Calculated properties

We ran DFT (PBEsol) on an Ag substitutional on Ni in Y12Ni6Sn (space group Im-3) (1 in 12) and found that its density of electronic states g(E) within roughly 0.4 eV on either side of the Fermi level is 0.843 states/eV per atom.
When a neutral Cr vacancy in CrNi6Sb (space group P4/mmm) (32-atom cell) is calculated with r²SCAN+rVV10, the density of electronic states g(E) within roughly 0.4 eV on either side of the Fermi level is 0.889 states/eV per atom, the spin polarisation near the Fermi level is 2.44 %, the total magnetization of the cell is 16.01 μ_B and the maximum site-projected spin moment is 2.623 μ_B.
We ran HSE03 on a neutral Se vacancy defect (site 1 of 2) in La4BiAsSe2 (space group P2/m) (32-atom cell) and found that its density of electronic states g(E) within roughly 0.4 eV on either side of the Fermi level is 0.430 states/eV per atom.
We ran r²SCAN+D3(BJ)-ATM on Nb substituting for Ti (next to 2 As and 10 Ti) in Ti3As (space group I-4) (1 in 24) and found that its density of electronic states g(E) within roughly 0.4 eV on either side of the Fermi level is 0.776 states/eV per atom.
We ran r²SCAN+rVV10 on neutral Ni on the Ti site (9-fold site) in HfTi2Ni2Si3 (space group Pm) (32-atom cell) and found that its density of electronic states g(E) within roughly 0.4 eV on either side of the Fermi level is 0.729 states/eV per atom.
We ran rev-vdW-DF2 on TiMo2NbTe8 (space group Pmm2) and found that its density of electronic states g(E) within roughly 0.4 eV on either side of the Fermi level is 0.689 states/eV per atom.
When a Sn substitutional on Al (site 3 of 3) in NbIr4Al5 (space group P4/mmm) (1 in 20) is calculated with OFR2, the density of electronic states g(E) within roughly 0.4 eV on either side of the Fermi level is 0.314 states/eV per atom.
We ran DFT (PBEsol) on a neutral Si vacancy (site 2 of 4) in Ti5Nb5Si6 (space group Cm) (48-atom cell) and found that its density of electronic states g(E) within roughly 0.4 eV on either side of the Fermi level is 0.760 states/eV per atom.
When a neutral Co vacancy defect (11-fold site) in Fe2Co3Pt (space group P-3m1) (36-atom cell) is calculated with r2SCAN meta-GGA, the density of electronic states g(E) within roughly 0.4 eV on either side of the Fermi level is 0.673 states/eV per atom, the spin polarisation near the Fermi level is -60.09 %, the total magnetization of the cell is 69.96 μ_B and the maximum site-projected spin moment is 3.176 μ_B.
When Sc17TiC12 (space group C2) is calculated with N12, the density of electronic states g(E) within roughly 0.4 eV on either side of the Fermi level is 0.677 states/eV per atom.
When a Zn substitutional on Ir in MnFeIrAl (space group R3m) (1 in 8) is calculated with HISS, the density of electronic states g(E) within roughly 0.4 eV on either side of the Fermi level is 0.280 states/eV per atom, the spin polarisation near the Fermi level is -3.21 %, the total magnetization of the cell is 18.4 μ_B and the maximum site-projected spin moment is 4.206 μ_B.
When a Co substitutional on Si in nickel monosilicide (space group Pmmn) (6.25% Co) is calculated with HSE06 hybrid DFT (remark: doubtful: it relaxed to a cell whose proportions differ from the given one's by over 8%), the density of electronic states g(E) within roughly 0.4 eV on either side of the Fermi level is 0.143 states/eV per atom, the spin polarisation near the Fermi level is 0.22 %, the total magnetization of the cell is 1.988 μ_B and the maximum site-projected spin moment is 1.800 μ_B.
We ran vdW-DF-C09 on a neutral Ba vacancy in BaIrNiAs2 (space group I-4m2) (25-atom cell) and found that its density of electronic states g(E) within roughly 0.4 eV on either side of the Fermi level is 0.766 states/eV per atom.
We ran HSE06 hybrid DFT on La3Zn8In3 (space group C2/m) and found that its density of electronic states g(E) within roughly 0.4 eV on either side of the Fermi level is 0.426 states/eV per atom.
We ran vdW-DF-cx on a Mg substitutional on Ni in ZrNi2Si2 (space group I4/mmm) (1 in 10) and found that its density of electronic states g(E) within roughly 0.4 eV on either side of the Fermi level is 0.500 states/eV per atom.
When a Hf substitutional on Ta in tantalum monoboride (space group Cmcm) (1 in 14) is calculated with BEEF-vdW, the density of electronic states g(E) within roughly 0.4 eV on either side of the Fermi level is 0.195 states/eV per atom.